DFT results

rhombohedral TlAg2GaF6 (space group R-3, No. 148)
functional: r2SCAN meta-GGA
ΔHf: -2.04 eV atom⁻¹

orthorhombic K2CaZnAs2 (space group Ibam, No. 72)
functional: r2SCAN+rVV10
ΔHf: -0.78 eV atom⁻¹

rhombohedral K4NiAs2 (space group R-3m, No. 166)
functional: r2SCAN+rVV10
ΔHf: -0.42 eV atom⁻¹

Ta2NbMn9 (space group P1)
functional: r2SCAN meta-GGA
ΔHf: -0.01 eV atom⁻¹

orthorhombic Mg2Au8Zn (space group Immm, No. 71)
functional: r2SCAN meta-GGA
ΔHf: -0.31 eV atom⁻¹

tetragonal ScPd14Te (space group P4/mmm, No. 123)
functional: r2SCAN meta-GGA
ΔHf: -0.28 eV atom⁻¹

orthorhombic HfRhAl (space group Pnma, No. 62)
functional: r2SCAN meta-GGA
ΔHf: -0.86 eV atom⁻¹

orthorhombic HfCuBi (space group Pmma, No. 51)
functional: r2SCAN+rVV10
ΔHf: -0.17 eV atom⁻¹